DFT results

When a (010)-oriented surface of HfTiSi2 (space group Pmc21) (5.1 Å thick film) is calculated with SevenNet-l3i5 (machine-learned potential), the surface energy per unit area is 2.00 J m⁻².
When the (001) surface of AgCu2Sn (space group Cmcm) (4.4 Å film) is calculated with DFT-r2SCAN, the surface energy per unit area is 0.90 J m⁻².
When a (010)-oriented surface of TiSiO4 (space group Cmmm) (6.3 Å thick film) is calculated with vdW-DF-cx, the surface energy per unit area is 1.18 J m⁻².
We ran rSCAN on a (010)-oriented surface of Cd3ZnSe2Te2 (space group Cm) (11.1 Å thick film) (remark: doubtful: it includes the strain energy of another functional's geometry) and found that its surface energy per unit area is 0.27 J m⁻².
We ran MACE-MPA-0 (machine-learned potential) on a (110)-oriented surface of Mg3Zn2O5 (space group I4/mmm) (4.2 Å thick film) and found that its surface energy per unit area is 0.70 J m⁻².
When a (11-20)-oriented surface of InGaSb2 (space group P3m1) (8.9 Å thick film) is calculated with DFT-PBE (remark: doubtful: it includes the strain energy of another functional's geometry), the surface energy per unit area is 0.29 J m⁻².
When the (001) surface of CdAs (space group Pbca) (4.1 Å film) is calculated with DFT-PBE, the surface energy per unit area is 0.35 J m⁻².
When a (10-10)-oriented surface of AuZnGa (space group P-62m) (18.8 Å thick film) is calculated with DFT-r2SCAN, the surface energy per unit area is 0.92 J m⁻².
When a (001)-oriented surface of E-phase TiNiSi (13.9 Å thick film) is calculated with DFT-PBEsol, the surface energy per unit area is 2.94 J m⁻².
We ran CHGNet 0.3.0 (machine-learned potential) on a (11-20)-oriented surface of NaBiS2 (space group R-3m) (6.1 Å thick film) and found that its surface energy per unit area is 0.21 J m⁻².
We ran WC on a (11-20)-oriented surface of SiC2 (space group P-3m1) (5.8 Å thick film) (remark: doubtful: it includes the strain energy of another functional's geometry) and found that its surface energy per unit area is 1.72 J m⁻².
When a (11-20)-oriented surface of Al2PAs (space group R3m) (11.9 Å thick film) is calculated with PBE+D3(BJ) (remark: doubtful: it includes the strain energy of another functional's geometry), the surface energy per unit area is 1.04 J m⁻².
We ran PBEsol+D3(BJ) on a (110)-oriented surface of Au (8.7 Å thick film) (remark: doubtful: it includes the strain energy of another functional's geometry) and found that its surface energy per unit area is 2.00 J m⁻². When Au (Fm-3m) is measured, the mean surface energy is 1.37 J/m² (in ultra high vacuum or helium).
We ran DFT-PBEsol on a (010)-oriented surface of orthorhombic CrAs (7.2 Å thick film) (remark: doubtful: it includes the strain energy of another functional's geometry) and found that its surface energy per unit area is 1.47 J m⁻².
We ran LAK on a (10-11)-oriented surface of BaCd2P2 (space group P-3m1) (3.4 Å thick film) (remark: doubtful: it includes the strain energy of another functional's geometry) and found that its surface energy per unit area is 0.48 J m⁻².
When a (11-20)-oriented surface of GaAlSb2 (space group R3m) (6.6 Å thick film) is calculated with revPBE (remark: doubtful: it includes the strain energy of another functional's geometry), the surface energy per unit area is 0.47 J m⁻².
When a (110)-oriented surface of TaAs2 (space group C2/m) (9.5 Å thick film) is calculated with PET-OMat-S (machine-learned potential), the surface energy per unit area is 1.18 J m⁻².
We ran PET-OMat-S (machine-learned potential) on a (110)-oriented surface of Li3As (space group Fm-3m) (10.8 Å thick film) and found that its surface energy per unit area is 0.67 J m⁻².
We ran PET-MAD-S 1.6 (machine-learned potential) on a (111)-oriented surface of Ni3Si (space group Pm-3m) (4.0 Å thick film) and found that its surface energy per unit area is 2.16 J m⁻².
When a (11-20)-oriented surface of Sn2Si3C4Ge (space group R3m) (3.4 Å thick film) is calculated with DFT-r2SCAN (remark: doubtful: it includes the strain energy of another functional's geometry), the surface energy per unit area is 1.06 J m⁻².
When a (100)-oriented surface of ZrTiSi2 (space group Pmn21) (5.6 Å thick film) is calculated with DFT-PBEsol, the surface energy per unit area is 2.08 J m⁻².
When a (11-20)-oriented surface of NbAlN2 (space group P-3m1) (7.2 Å thick film) is calculated with MACE-MPA-0 (machine-learned potential), the surface energy per unit area is 2.04 J m⁻².
When a (111)-oriented surface of Cu3Au-type VPt3 (4.5 Å thick film) is calculated with DFT (LDA) (remark: doubtful: it includes the strain energy of another functional's geometry), the surface energy per unit area is 2.10 J m⁻².
We ran DFT-PBE on a (110)-oriented surface of antifluorite Na2Se (space group Fm-3m) (14.5 Å thick film) and found that its surface energy per unit area is 0.34 J m⁻².